Calculated properties

compound & system & functional & remark & 2D density of O(film)···Mo(electrode) close contacts [per nm²] & shortest distance from a film oxygen atom to an electrode molybdenum atom [Å] & mean separation of film O and electrode Mo atoms in contact across the interface [Å] & 2D density of F(film)···Mo(electrode) close contacts [per nm²] & shortest distance from a film fluorine atom to an electrode molybdenum atom [Å] & mean separation of film F and electrode Mo atoms in contact across the interface [Å] \\
\hline
MFM capacitor at V = 0 (film: Pca21 ZrO$_{2}$ (001), both electrodes: Mo (110)) & 8 cation planes thick, bcc Mo strained to fit the film, abrupt single-domain model, polarization counted from cubic fluorite, with 1/2 F added for each outermost cation at its top interface, polarized toward the top interface, at the interface that the polarization points toward & r²SCAN+rVV10 & not checked against measurements & 11.3 & 2.06 & 2.15 & 1.3 & 2.47 & 2.47 \\